Simulation summary

Calculations on cesium hexafluorozirconate [P3̄m1, trigonal] with PBEsol yield a lowest q = 0 optical phonon frequency ν_opt (minus sign if imaginary) of 52.63 1/cm.

Calculations on Mo₂Ti₃ [R3̄m, rhombohedral] with HISS yield a lowest q = 0 optical phonon frequency ν_opt (minus sign if imaginary) of 137.4 1/cm.

With PBEsol, we obtain for Co₂P₂Ti [P3̄m1, trigonal] a lowest q = 0 optical phonon frequency ν_opt (minus sign if imaginary) of 180.9 1/cm, an ab-plane electron-phonon resistivity at 300 K of 32.95 micro-ohm cm, an e-ph resistivity at 300 K (I ∥ c) of 25.48 micro-ohm cm, a total EPC strength λ of 0.417 and a 300 K electron mean free path of 4.225 nm.

With PBEsol, we obtain for LiNaPRb [R3m, rhombohedral] a lowest q = 0 optical phonon frequency ν_opt (minus sign if imaginary) of 72.16 1/cm.

With PET-OMat-S (machine-learned potential), we obtain for NbW3CN3 [P3m1] a lowest q = 0 optical phonon frequency ν_opt (minus sign if imaginary) of 70.48 1/cm.

With r2SCAN+D3(BJ), we obtain for β-beryllium oxide (+4.5% uniaxial strain along [100]) a lowest q = 0 optical phonon frequency ν_opt (minus sign if imaginary) of 202.3 1/cm, an ε∞ (isotropic average) of 2.895 and a directionally averaged long-wavelength refractive index of 1.701. In experiments on unstrained BeO (hexagonal, P63mc), the refractive index is 1.72 (at 589 nm). In experiments on unstrained BeO (wurtzite, P63mc), the electronic permittivity is 2.95.

Calculations on SSeZr [P2₁/m, monoclinic] with optPBE-vdW yield a lowest q = 0 optical phonon frequency ν_opt (minus sign if imaginary) of 62.85 1/cm.

With PBEsol, we obtain for AlGaPSb [P4̄m2, tetragonal] (at 4.5 GPa) a lowest q = 0 optical phonon frequency ν_opt (minus sign if imaginary) of 49.52 1/cm, a κl,avg (300 K) of 17.93 W/(m·K), a lattice contribution to the thermal conductivity normal to the c axis at 300 K of 20.72 W/(m·K), a c-axis component of the lattice thermal conductivity tensor at 300 K of 12.36 W/(m·K) and an average lattice thermal conductivity of the isotopically pure crystal at 300 K of 18.29 W/(m·K).

With PET-OMAD-S (machine-learned potential), we obtain for ordered BaS₀.₂₅Se₀.₇₅ [P4/mmm, tetragonal] a lowest q = 0 optical phonon frequency ν_opt (minus sign if imaginary) of 36.25 1/cm, a κl,avg (300 K) of 3.873 W/(m·K), a lattice contribution to the thermal conductivity normal to the c axis at 300 K of 4.136 W/(m·K), a c-axis component of the lattice thermal conductivity tensor at 300 K of 3.346 W/(m·K) and an average lattice thermal conductivity of the isotopically pure crystal at 300 K of 3.903 W/(m·K).

With PBEsol, we obtain for Ba₃OSi [Imma, orthorhombic] a lowest q = 0 optical phonon frequency ν_opt (minus sign if imaginary) of 14.36 1/cm.

With HSE06, we obtain for Mg2Cd3S3Te2 [R3m] (-1.6% uniaxial strain along [11-20]) a lowest q = 0 optical phonon frequency ν_opt (minus sign if imaginary) of 25.77 1/cm.

Calculations on As₃In₇N₃Sb [Imm2, orthorhombic] (-1.6% uniaxial strain along [001]) with PET-OMAD-S (machine-learned potential) yield a lowest q = 0 optical phonon frequency ν_opt (minus sign if imaginary) of 29.21 1/cm.